First-principles data

clean (110) surface of tantalum, surface Ta atom (bonded to 10 Ta, and to Cl and Si of the adsorbate; 0.1 Å above the adsorbate-free surface's top heavy atom) beside reacted Si2Cl6 (split into ClSi (on Ta), 5 × Cl (on Ta) and Si (on Ta)), coverage 0.81 per nm² by PBEsol ΔSCF on r²SCAN+rVV10 geometries (remark: its lab check passed, but had no case like this; other products may be lower) -> core-level Ta 4f7/2 binding energy (from the Fermi level, calibrated to one measured line) 22.13 eV, core-level Ta 4f7/2 binding-energy shift (relative to the substrate's own line) 0.56 eV